Sc4MnZn3 (space group P4/mmm); DFT (r2SCAN); minimum Sc–Zn interatomic distance: 2.89 Å; minimum Sc–Mn interatomic distance: 2.91 Å